{"formula": "trinickel aluminide", "sg": "P6_3/mmc", "xc": "DFT (r2SCAN)", "free-carrier plasma energy without interband screening [eV]": 2.85, "energy of the lowest plasmon mode [eV]": 17.02, "quasi-static Q_LSPR (−ε1/ε2) at 633 nm": 0.55, "opaque-surface solar absorptance α_sol [%]": 33, "T_vis of a 10 nm film [%]": 23, "average imaginary part of the interband relative permittivity (800–2500 nm)": 59}
{"formula": "LaNi5Sn2", "sg": "Immm", "xc": "DFT (r2SCAN)", "average partial charge on lanthanum by Bader partitioning [e]": 1.48, "average partial charge on nickel by Bader partitioning [e]": -0.35, "average partial charge on tin by Bader partitioning [e]": 0.13}
{"formula": "Sr2In3Bi2", "sg": "C2/m", "xc": "r2SCAN+rVV10", "dNN(In–In) [Å]": 2.89, "closest In–Bi contact distance [Å]": 3.06, "closest Sr–Bi contact distance [Å]": 3.50}
{"formula": "MgHf5Ru6", "sg": "Immm", "xc": "DFT (r2SCAN)", "average partial charge on magnesium by Bader partitioning [e]": 1.59, "average partial charge on hafnium by Bader partitioning [e]": 1.55, "average partial charge on ruthenium by Bader partitioning [e]": -1.56}